Computed values

Pd2V3 in I4/mmm by r2SCAN+SOC -> electronic density of states near the Fermi level (within about 0.4 eV) 0.862 states/eV per atom